YMnFe4 (F-43m) was studied in r2SCAN meta-GGA, where its D(EF) equals 1.16 per eV per atom.
Within r2SCAN shifted to the HSE06 gap, SrAcTcN4 (P21/m) is found to have a zero-frequency electronic refractive index of 2.43, an electronic contribution to the dielectric constant of 5.89, an index of refraction n for 589 nm light of 2.57, a birefringence Δn at long wavelengths of 0.137, a birefringence value (Δn) at λ = 589 nm of 0.165 and an Abbe coefficient of 12.
Within HSE06 hybrid DFT, SrFe3(P2O7)2 (P21/c) is found to have a maximum absolute local magnetic moment on Fe (atomic-sphere integration) of 3.51 μ_B.
GdErO2Se (P3m1) was studied in r2SCAN shifted to the HSE06 gap (remark: 4f levels left out), where its threshold energy for direct absorption of 1 per micrometer equals 3.89 eV, its theoretical onset energy in excess of the band gap Eg equals 0.70 eV, its threshold energy for direct absorption of 10 per micrometer equals 4.57 eV, its direct absorption coefficient at 589 nm equals 0.00 per μm and its ideal solar conversion efficiency of a 0.5 micron thick PV cell without phonon-assisted absorption equals 0.4 %.
Within r2SCAN meta-GGA, Pd2Pt3Ag (P-3m1) is found to have a compression modulus of 209 GPa.
Within r2SCAN meta-GGA, MgZr2Ni (P4mm) is found to have a 4d orbital population per Zr atom (occupied states) of 3.2, a Zr 4d-band center vs. EF (occupied states) of -1.62 eV, a 3d orbital population per Ni atom (occupied states) of 8.9 and a Ni 3d-band center vs. EF (occupied states) of -2.05 eV.
C13H18BrNO (P21) was studied in r2SCAN+rVV10, where its ⟨V_Bader⟩(C) equals 9.2 Å³, its ⟨V_Bader⟩(H) equals 6.5 Å³, its ⟨V_Bader⟩(O) equals 15.0 Å³, its ⟨V_Bader⟩(N) equals 9.4 Å³ and its ⟨V_Bader⟩(Br) equals 38.8 Å³.
Within r2SCAN+rVV10, C15H12ClN3O (P-1) is found to have an electron density-of-states effective mass of 8.5 m₀, an effective density of states for electrons at T = 300 K of 6.2e+20 cm⁻³, an energy difference between the first and second conduction bands of 0.09 eV, a valence-band hole effective mass of 16 m₀, a hole DOS effective mass of 11 m₀ and a Nv at 300 K of 9.5e+20 cm⁻³.
BaVF7 (P21/m) was studied in r2SCAN meta-GGA, where its elastic constant C46 equals -6.3 GPa.
In3ZrSe6 (P21/m) was studied in r2SCAN+rVV10, where its 5s orbital population per In atom (occupied states) equals 1.1, its In 5s-band center vs. EF (occupied states) equals -5.65 eV, its 5p orbital population per In atom (occupied states) equals 1.6, its 4d orbital population per Zr atom (occupied states) equals 2.7, its 4p orbital population per Se atom (occupied states) equals 4.5 and its Se 4p-band center vs. EF (occupied states) equals -2.47 eV.
Within HSE06 hybrid DFT, MoMn2P12 (C2/c) is found to have a theoretical direct gap Eg^dir of 1.15 eV and a theoretical band gap with SOC of 0.75 eV.
MnFe2SnC (C2/m) was studied in r2SCAN meta-GGA (remark: metallic, and in good metals electrons carry most of the heat), where its B/G equals 1.68, its vl equals 5.45 km/s, its transverse wave speed cT equals 3.14 km/s, its average sound velocity equals 3.49 km/s, its Debye temp. equals 446 K and its glass limit of κ_lat equals 1.2 W/mK.